We ran CCSD(T)//ωB97X-D3(BJ) on gaseous PdCpH (name: (cyclopentadienyl)hydridopalladium) (remark: not checked against measurements; lacks the spin-orbit correction) and found that its anion vertical detachment energy is 2.26 eV.
When gaseous Cr(C6H6)(CO)2 (name: (benzene)dicarbonylchromium) is calculated with ωB97M-V//ωB97X-D3(BJ) (remark: not checked against measurements), the anion vertical detachment energy is 1.13 eV.
We ran CCSD(T)//ωB97X-D3(BJ) on gaseous TiF4(C2H4) (name: (ethylene)tetrafluorotitanium) (remark: not checked against measurements; a large triples correction) and found that its anion vertical detachment energy (the anion is in loosely held pieces) is 2.78 eV.